When a C vacancy with 3 N in place of 3 Si beside it near the interface of SiO2 on the polar faces of 4H-SiC (3.8 Å into the 4H-SiC from its (0001) silicon-face interface with SiO₂ (interface 1)) is calculated with r2SCAN (remark: one site in one model; shallow levels aren't counted; the defect moves or rebonds away from this site; includes a wider rearrangement of the stack; probably a metastable form; a broken-symmetry spin state), the stable charge state q at EF = EV (4H-SiC) is 3 e and the stable charge state for EF at the 4H-SiC conduction band minimum is -3 e.